DFT results

rev-vdW-DF2 gives the reaction Rh(CH2CHCHCH2)(Cp)* + O* → Rh(Cp)* + CH2CHCHCH2O* on Rh(211) precovered with 7.9 O per nm² (in-plane cell area 1.78 nm²) (remark: this method missed its lab check on clean surfaces' barriers; the layer rearranges into a higher form than its reference, and a lower one may exist) an E_act vs. separately adsorbed reactants of 2.12 eV.
r²SCAN predicts that Ag at the (20-21)[1-210] symmetric tilt grain boundary in hcp Ru (one solute atom per 0.72 nm²) (remark: not checked against measurements; the host has moments that may be an artifact) has a free surface segregation energy E_seg (bulk Ru substitutional reference, most stable site on either fracture surface, exothermic negative) of -2.21 eV.
HSE06 gives the C_Si–C_Si center in 3C-silicon carbide (3C polytype, charge +1, spin 1/2, about Cs symmetry, nucleus: C with 3 C at 1.52 to 1.53 Å, part of the defect, 2.69 Å from the atom with the most spin) an isotropic ¹³C hyperfine coupling constant of 7.26 MHz, a b(¹³C) (where A∥ = a + 2b) of -1.59 MHz, a Voronoi spin population of the atom of -0.002 electrons and a p-orbital spin population in the atom's PAW sphere of -0.014 electrons.
LC-ωPBE-D3(BJ)/SMD//B3LYP-D4 predicts that Si–O bond cleavage by HF in the low-k organosilicate cluster model Si(CH3)(OH)2-OSiH3 in aqueous solution (1 further explicit water, etchant at 1 mol/L, associative path) (remark: this method missed its lab check; the change with temperature is unreliable) has a log10 of the Eyring rate constant per bond (s⁻¹) at 80 °C and 1 M etchant of -1.9.
r2SCAN+rVV10//rev-vdW-DF2 gives SiCl2 adsorbed on Si-terminated Mo3Si(110) precovered with 4.4 Cl per nm² (1.35 nm² cell) (remark: the same calculation in rev-vdW-DF2 missed its lab check on clean surfaces) an E_ads (negative if bound) of -2.90 eV and an adsorption energy difference from the bare surface (positive if weaker) of -0.23 eV.
PBEsol at r2SCAN's lattice predicts that B on Ga's site next to Cu on Ga's site in zinc-blende GaAs (space group F-43m) (charge -1, Cs symmetry, local vibrational mode: the 3rd highest of 3) has a harmonic vibrational frequency (64-site supercell, single k-point) of 467 cm-1.
DD-PBE0 on HSE06 geometries predicts that the Zn_Ga–Sn_Ga center in IGZO (space group P2/m) (Ga and Zn ordered in rows, charge +1, spin 1/2, about C1 symmetry, nucleus: Zn with 4 O at 1.93 to 1.97 Å, 2.54 Å from the atom with the most spin) (remark: the isotropic part lacks core polarization) has an a_iso(⁶⁷Zn) of -17.0 MHz and a Zn-67 anisotropic HFCC A_dip (A∥ = A_iso + 2A_dip) of 2.15 MHz.
HSEsol gives F on O's site next to Sc on Zr's site in monoclinic ZrO2 (space group P21/c) (in its lowest form at each charge) (remark: not checked against measurements) an Ω_rel at q = 0 of -0.1 Å³, a dE_f/dε for biaxial strain in the (001) plane, tension positive, q = 0 of 18 meV/% and a strain derivative of the defect formation energy under uniaxial tension along [100], charge state 0 of -8 meV/%.